Simulation summary

Calculations on one He atom in amorphous Sc2O3 (at one cell's bottleneck, in a ring of 4 Sc and 4 O atoms, centred 1.51 Å from the nearest atom of the undisturbed glass, closest contact He to Sc 2.15 Å) with r²SCAN on r²SCAN+rVV10 geometries (remark: not checked against measurements; a learned potential made the glass; bonds of the glass change; a lower path may be missing) yield a permeation barrier (highest point on the lowest-barrier path through the glass, relative to the free gas) of 1.92 eV and an overall diffusion barrier along the optimal minimum-energy path (MEP) through the glass, referenced to the lowest-energy site of 1.59 eV.
With r²SCAN on r²SCAN+rVV10 geometries, we obtain for reacted ClF3 (split into Cl (on Ta) and 3 × F (on Ta)) on uncovered (110) face of tantalum (adsorbate coverage of 0.81 per nm²) (remark: other products may be lower) a post-adsorption work function φ of 4.60 eV.
Calculations on an O atom (bonded to 1 Ga and 3 Zn; 3.60 Å from the defect) at an O vacancy (charge 0; the missing O was bonded to 2 Ga and 1 Zn; nearest metals Ga at 1.2 Å, Ga at 1.7 Å, Zn at 2.7 Å, Ga at 3.1 Å and Zn at 3.3 Å) in amorphous GaZnO_x (Ga/Zn = 1/1) with r²SCAN (remark: such values missed their lab check; a learned potential made the glass) yield a ¹⁷O quadrupole coupling C_Q (eQV_zz/h) of -3.68 MHz and a quadrupolar asymmetry of 0.47.
Calculations on HfO$_2$ (polar orthorhombic, No. 29) doped with Ba and W on 6.25% and 6.25% of the cation sites respectively (0 GPa, Hf$_{28}$Ba$_2$W$_2$O$_{64}$ quasirandom supercell, single configuration) with HSE06 on r²SCAN+rVV10 geometries (remark: not checked against measurements) yield a calculated energy gap (counting any defect levels) of 3.72 eV.
With rev-vdW-DF2, we obtain for an ordered monolayer of the thiol C12H23F3S (R-SH → RS* + ½ H2, R = 12,12,12-trifluorododecyl) on bare NiAl(110) (4.33 molecules per nm², 1 per cell) (remark: this kind of calculation missed its lab check) a SAM thickness (uncoated surface's top atom to molecules' top atom, H atoms excluded) of 14.9 Å.
Calculations on the reaction MoH2Cp2(g) + Si2H6(g) → MoSi2(s) + 2 CpH(g) + 3 H2(g) with ωB97M-V with measured sublimation enthalpies and rev-vdW-DF2's formation energy of the solid (remark: this method missed its lab check) yield an enthalpy of reaction at 298 K of -2.29 eV.
Calculations on an arsenic interstitial (As$_\text{i}$) in zinc-blende GaAs (space group F$\bar{4}$3m, no. 216) (total spin moment of 0 μB in the +1 charge state and 1 μB in the 0 charge state, with a metastable structure in the +1 charge state) with DD-r²SCAN (remark: such values missed their lab check) yield an emission FWHM at 0 K for electron capture in charge state +1 of 0.10 eV.
Calculations on the O atom (of those within 4 Å) whose 1s level changes most at an O vacancy holding one H (charge -1; with two electrons trapped on metals) in a-InGaZnO (In:Ga:Zn = 2:1:3) with r²SCAN ΔSCF (remark: not checked against measurements; a learned potential made the glass; most sites may ionize in a larger cell; some sites aren't minima in HSE06; some sites include a lasting rearrangement of the glass; most sites are probably less stable than at charge +1) yield an intersite spread in the chemical shift of the O 1s photoelectron binding energy (1σ, 25 sites) of 0.42 eV.
With rev-vdW-DF2, we obtain for CHCHCHCHCCH adsorbed on Ir(100) (remark: this method missed its lab check) a ΔE$_f$ [CH$_4$(g)/H$_2$(g) reference] of 3.87 eV.
Calculations on the acid–base equilibrium [Cr(C$_4$H$_5$O$_6$)(H$_2$O)$_4$]²⁺ ⇌ H⁺ + [Cr(C$_4$H$_4$O$_6$)(H$_2$O)$_4$]⁺ in aqueous medium (ligand, in any protonation state: L-tartrate) with ωB97M-V/C-PCM//B3LYP-D4 with no outer waters and a literature proton hydration energy (remark: the same calculation in ωB97M-V/SMD missed its lab check) yield a pKa (25 °C) of -14.5.
With GGA-PBEsol, we obtain for the band of the O-H stretch of hydrogen-bonded OH bonded to Hf and Si (one mode per cell) at the reacting site after the step O-HfCl3* + H2O2 → O-HfCl2(OOH)* + HCl (earlier: HfCl4 binds at O-H and loses Cl as HCl) on α-cristobalite SiO2(101) with 4.9 single silanols per nm² (1.6 nm² cell) (remark: not checked against measurements; the product may have lower forms; rough, from few k-points) an infrared intensity per cell, sum of the two in-plane polarizations of 550 km/mol.
Calculations on Bi-doped Σ13 (510)[001] symmetric tilt grain boundary in bcc Mo (solute coverage of one atom per 0.76 nm²) with r²SCAN (remark: only its sign was checked against measurements) yield a Rice-Wang strengthening energy per solute atom (positive = strengthening, negative = embrittling), solute in its most stable site on either fracture surface of -2.83 eV and a segregation-induced change in ideal work of fracture per unit area, solute at its most stable site on either fracture surface of -0.60 J/m^2.
With LAK on r²SCAN geometries, we obtain for an In atom (bonded to 5 O; 3.90 Å from the defect) at interstitial H (charge -1; as H on metal; nearest metals In at 1.9 Å, In at 2.0 Å, In at 2.9 Å, In at 3.3 Å and In at 3.4 Å) in a-In$_2$O$_3$ (remark: such values missed their lab check, which had only other elements; a learned potential made the glass; the structure isn't a minimum in HSE06; usually not the lowest form at this charge; the sign means little, as η is near 1) a ¹¹⁵In nuclear quadrupole coupling constant (C_Q) of -166 MHz.
Calculations on Re on Sn's site in rutile SnO2 (space group P42/mnm) (net spin 0 μB at charge +3 and 1 μB at charge +2) with HSE (remark: such values missed their lab check) yield a reorganization energy in charge state +3, from the optimized geometry of charge state +2 of 0.88 eV, a S (q = +3, from the q = +2 geometry) of 22, an effective vibrational energy ħΩ of the charge +3 state along the +3/+2 configuration coordinate of 32 meV, a reorganization energy in charge state +2, from the optimized geometry of charge state +3 of 0.92 eV, a S (q = +2, from the q = +3 geometry) of 23 and an effective vibrational energy ħΩ of the charge +2 state along the +3/+2 configuration coordinate of 33 meV.
Calculations on interstitial O paired with Cu substituting for Rh in Rh (space group Fm$\bar{3}$m, no. 225) (supercell with 108 lattice sites) with PBEsol on rescaled r²SCAN geometries (remark: not checked against measurements) yield an E$_b$ of the most stable configuration found (E$_b$ > 0 for attraction) of 0.374 eV.
With r²SCAN+rVV10, we obtain for hydroxylated monoclinic ZrO2(-111), with 4.5 bridging OH per nm², after adsorbing 0.8 HCl per nm² (1.33 nm² cell) (remark: a rebuilt layer, which a real surface needn't reach) a Q$_{Bader}$ (mean) of added H bound to 1 O of 0.65 e and a d(H-O), mean for added H bonded to 1 O of 1.010 Å.